Computed values

Crystal & System & Functional & Remark & Average Mg nearest-neighbor distance [Å] & Mg off-center displacement [Å] & Mean bond distance between the atom to be replaced and its first neighbours in the perfect host crystal [Å] \\
\hline
Ge (Fd-3m) substitutionally doped with 1.4×10²¹ cm⁻³ Mg (3.12 at.%) & periodic doping, neutral charge state, lattice vectors held at pristine r2SCAN values, -43m symmetry at the dopant & r2SCAN & not checked against measurements & 2.554 & 0.00 & 2.458 \\